Ca3Cr2Si3O12 in Ia-3d, temperature: 600 by Boltzmann equation in PET-OMat, on a structure that the potential relaxed and DFT didn't => mean ratio of phonon linewidth to phonon frequency at 600 K from the Boltzmann equation with MLIP force constants 2.37 %, wave-like tunneling fraction of κL at 600 K from the Boltzmann transport equation with a machine learning potential 30.21 %, four-phonon scattering fraction for heat-carrying phonons at 600 K (BTE, MLIP) 4.9 %, cutoff MFP giving half of the total lattice thermal conductivity at 600 K by the BTE with a machine-learned force field 24.6 nm